Computed values

| Crystal | Symmetry | System | Theory | Remark | Result |
|---|---|---|---|---|---|
| hafnium lead carbide MAX phase | - | +0.75% biaxial strain in the (0001) plane | PBEsol | - | average DOS within approximately ±0.2 eV of the Fermi level 0.378 states/eV per atom; strain energy 1.705 meV/atom; average in-plane stress (σ_xx + σ_yy)/2 (tensile > 0) 2.115 GPa |
| VPt2S3Se3 | No. 156 | - | rVV10 | - | average DOS within approximately ±0.2 eV of the Fermi level 0.318 states/eV per atom; spin polarization near E_F 68.98 %; VRH shear modulus G 26.09 GPa; isotropic Young's modulus in the Voigt–Reuss–Hill (VRH) scheme 66.58 GPa; C11 139.3 GPa; C12 54.88 GPa |
| B2 nickel monoaluminide | - | - | MS-PBEl | - | average DOS within approximately ±0.2 eV of the Fermi level 0.409 states/eV per atom; Fermi-surface average of v_F 7.067 10⁵ m/s |
| Mg2Cu3S4Te | No. 160 | -3% uniaxial strain along [0001] | r2SCAN-L | - | average DOS within approximately ±0.2 eV of the Fermi level 0.746 states/eV per atom |
| Ba2Cu | I4/mmm | - | LDA | - | average DOS within approximately ±0.2 eV of the Fermi level 0.944 states/eV per atom; Fermi-surface average of v_F 3.810 10⁵ m/s |
| Ag7Sn | No. 225 | +1% biaxial strain in the (111) plane | HSE06 | - | average DOS within approximately ±0.2 eV of the Fermi level 0.262 states/eV per atom; strain energy 1.559 meV/atom; average in-plane stress (σ_xx + σ_yy)/2 (tensile > 0) 1.343 GPa |
| ZrTiTe4 | P2/m | +5.4% shear strain between [010] and [100] | LDA | - | average DOS within approximately ±0.2 eV of the Fermi level 0.354 states/eV per atom; strain energy 5.274 meV/atom; shear stress component 1.114 GPa |
| 1T-vanadium diselenide | No. 164 | +1.6% biaxial strain in the (0001) plane, other dimensions held | r2SCAN+D3(BJ) | - | average DOS within approximately ±0.2 eV of the Fermi level 0.548 states/eV per atom; Fermi-surface average of v_F 1.769 10⁵ m/s; spin polarization near E_F 83.67 %; largest atomic spin magnetic moment 1.335 μB; strain energy 4.985 meV/atom; average in-plane stress (σ_xx + σ_yy)/2 (tensile > 0) 2.327 GPa |
| AgTeF6 | No. 225 | - | WC | - | average DOS within approximately ±0.2 eV of the Fermi level 0.170 states/eV per atom |
| GaInNAs | No. 31 | - | HSE06 | - | average DOS within approximately ±0.2 eV of the Fermi level 0.011 states/eV per atom |
| MgAl2Si2 | No. 164 | - | r2SCAN | - | average DOS within approximately ±0.2 eV of the Fermi level 0.111 states/eV per atom; ħω_p (directional average) 1.845 eV; ħω_p,ab 1.790 eV; intraband plasma frequency ω_p (E ∥ c) 1.949 eV; direction-averaged ρλ 64.45 10⁻¹⁶ Ω m²; ρλ perpendicular to the c-axis 67.24 10⁻¹⁶ Ω m² |
| Ge2SSe2Te | P3m1 | - | SCAN+rVV10 | - | average DOS within approximately ±0.2 eV of the Fermi level 0.434 states/eV per atom |
| Ti3NbCN3 | No. 123 | on the lattice of Ti3HfCN3 | WC | - | average DOS within approximately ±0.2 eV of the Fermi level 0.410 states/eV per atom |
| ZrAu | Pmma | - | r2SCAN | - | average DOS within approximately ±0.2 eV of the Fermi level 0.884 states/eV per atom; Fermi-surface average of v_F 3.880 10⁵ m/s; ħω_p (directional average) 5.098 eV; direction-averaged ρλ 9.903 10⁻¹⁶ Ω m² |
| ScCdPt4 | No. 216 | - | mBEEF | - | average DOS within approximately ±0.2 eV of the Fermi level 0.379 states/eV per atom |
| NiAuTe | No. 216 | - | r2SCAN | - | average DOS within approximately ±0.2 eV of the Fermi level 0.498 states/eV per atom; Fermi-surface average of v_F 6.368 10⁵ m/s; ħω_p (directional average) 5.383 eV; direction-averaged ρλ 11.28 10⁻¹⁶ Ω m² |
| YHf2Rh3 | P4/mmm | - | r2SCAN | - | average DOS within approximately ±0.2 eV of the Fermi level 0.737 states/eV per atom |
| RhIrNi2Al4 | Pmm2 | - | PBEsol | - | average DOS within approximately ±0.2 eV of the Fermi level 0.405 states/eV per atom; VRH shear modulus G 60.72 GPa; isotropic Young's modulus in the Voigt–Reuss–Hill (VRH) scheme 165.3 GPa; Poisson's ratio (Hill) 0.361; polycrystalline P-wave velocity 5.706 km s⁻¹; v_t (polycrystal) 2.659 km s⁻¹ |
| MnCdSe2 | R-3m | - | WC | - | average DOS within approximately ±0.2 eV of the Fermi level 0.517 states/eV per atom; Fermi-surface average of v_F 3.972 10⁵ m/s; spin polarization near E_F -27.65 %; largest atomic spin magnetic moment 2.484 μB |
| Mn6InGaC2 | No. 225 | -2% uniaxial strain along [001] | r2SCAN | - | average DOS within approximately ±0.2 eV of the Fermi level 0.442 states/eV per atom; spin polarization near E_F -44.16 %; largest atomic spin magnetic moment 3.206 μB; strain energy 4.069 meV/atom; longitudinal stress in uniaxial tension (+) or compression (−) -5.049 GPa |
| V6RhSi | No. 200 | - | HISS | - | average DOS within approximately ±0.2 eV of the Fermi level 0.627 states/eV per atom |
| V2WIn | No. 123 | - | HSE06 | doubtful: a missing or small moment may come from starting with too little spin, or none | average DOS within approximately ±0.2 eV of the Fermi level 0.648 states/eV per atom; Fermi-surface average of v_F 2.704 10⁵ m/s |
| Y3InN | No. 221 | - | AM05 | - | average DOS within approximately ±0.2 eV of the Fermi level 0.379 states/eV per atom; VRH shear modulus G 68.92 GPa; isotropic Young's modulus in the Voigt–Reuss–Hill (VRH) scheme 165.2 GPa; C11 188.4 GPa; C12 42.65 GPa; C44 66.41 GPa |
| Ti2Zr4B3C | No. 5 | - | HSE06 | - | average DOS within approximately ±0.2 eV of the Fermi level 0.345 states/eV per atom |
| TiTaWRh | No. 216 | - | r2SCAN | doubtful | average DOS within approximately ±0.2 eV of the Fermi level 0.301 states/eV per atom |
| Zr2Mo3Ir | R-3m | +4.5% shear strain between [11-20] and [1-100] | PBEsol | - | average DOS within approximately ±0.2 eV of the Fermi level 0.765 states/eV per atom; strain energy 7.602 meV/atom; shear stress component 3.050 GPa |
| MgLaNi2Ge2 | P-3m1 | on the lattice of MgLaNi2Si2 | HSE06 | - | average DOS within approximately ±0.2 eV of the Fermi level 0.467 states/eV per atom |
| Sn2CGe | No. 42 | - | PBEsol | - | average DOS within approximately ±0.2 eV of the Fermi level 0.305 states/eV per atom; Fermi-surface average of v_F 7.591 10⁵ m/s |
| VS2 | R-3m | +1.6% biaxial strain in the (0001) plane | TM | - | average DOS within approximately ±0.2 eV of the Fermi level 0.429 states/eV per atom; Fermi-surface average of v_F 3.347 10⁵ m/s; spin polarization near E_F 0.86 %; largest atomic spin magnetic moment 0.711 μB |
| ZrVB4 | No. 71 | - | HISS | - | average DOS within approximately ±0.2 eV of the Fermi level 0.226 states/eV per atom |
| Nb2Pd3 | Immm | +1.5% uniaxial strain along [010] | OFR2 | - | average DOS within approximately ±0.2 eV of the Fermi level 0.732 states/eV per atom |
| NbTaV | No. 74 | +3% shear strain between [100] and [001] | r2SCAN | - | average DOS within approximately ±0.2 eV of the Fermi level 1.247 states/eV per atom; strain energy 2.129 meV/atom; shear stress component 1.343 GPa |